Simulation summary

Task: estimate the GGA-PBE result for zinc metastannate (ZnSnO3) (R32).
Answer: ΔHf -1.49 eV per atom

Task: estimate the rev-vdW-DF2 result for CoGeH3 (Cmcm).
Answer: ΔHf 0.23 eV per atom

Q: What does GGA-PBEsol give for lead metastannate (PbSnO3) (R32)?
A: The ΔHf is -1.40 eV per atom.

Task: estimate the r²SCAN result for Ca3Ag3AsP2 (P3).
Answer: ΔHf -0.88 eV per atom